{"compound": "monoclinic ZrMn10Si2", "space_group": "P2_1", "method": "r2SCAN meta-GGA", "μ_Zr [μ_B]": -0.05}